r2SCAN+rVV10 run on AsP in P2/m finished: atomic volume = 22 Å³ per atom